[r2SCAN+rVV10] CuPS (space group Pnma), (010) surface plane, 8.8 Å film: work function Φ = 5.15 eV
[PET-OMat-S (machine-learned potential)] Nb2VMo (space group F-43m): heat of formation = 0.00 eV per atom
[r2SCAN-L] NbSi7C8 (space group P-4m2): DOS within ~0.4 eV of E_F = 0.276 states/eV per atom
[GGA-PBEsol] Y2TaPd9 (space group P4/mmm), neutral Ta-on-Pd antisite (site 4 of 4), 24-atom cell: DOS within ~0.4 eV of E_F = 0.445 states/eV per atom
[GGA-PBEsol] Mg2TaPt3 (space group P4/mmm): elastic tensor component C33 = 214.1 GPa, elastic tensor component C44 = 103.9 GPa, Poisson's ratio (Voigt–Reuss–Hill average) = 0.279, aggregate compressional wave velocity V_P = 4.353 km s⁻¹, isotropic aggregate V_S = 2.409 km s⁻¹, Debye temperature from elastic constants = 320.1 K
[HSE03] Mn2CoO6 (space group P-31m), atomically thin sheet, 2 layers (remark: doubtful): ionization potential (IP) = 9.24 eV
[PET-MAD-S 1.6 (machine-learned potential)] YPd2Sn (space group P6_3/mmc): arithmetic mean of the Voigt and Reuss shear moduli = 42.44 GPa, polycrystalline Young's modulus (Hill) = 112.2 GPa, elastic tensor component C11 = 174.1 GPa, elastic tensor component C12 = 86.97 GPa, elastic tensor component C13 = 69.26 GPa, elastic tensor component C33 = 149.8 GPa
[rVV10] 1T-tantalum disulfide (space group P-3m1), Ni replacing Ta (Ni(Ta)), 1 in 9: DOS within ~0.4 eV of E_F = 0.465 states/eV per atom, spin polarization near E_F = -10.54 %, net magnetic moment of the simulation cell (spin only) = 1.968 μ_B, largest single-site spin moment (m_max) = 1.126 μ_B
[HSE] Y3Si, (010)-oriented slab, about 14 Å thick, with Sc for the outermost Y: theoretical energy gap = 0.00 eV
[PET-MAD-S 1.6 (machine-learned potential)] Pd2GeSi (space group P4mm), (110) surface, 14.5 Å film: surface energy per unit area = 0.69 J/m²
[GGA-PBEsol] CaRu2CP (space group Cmcm): atomic volume = 14.4 Å³/atom
[r²SCAN] WPd5Pt3 (space group Imm2): DOS within ~0.4 eV of E_F = 0.798 states/eV per atom, ΔE_mix vs. I4/mmm WPt8 and I4/mmm WPd8 = -28.78 meV/atom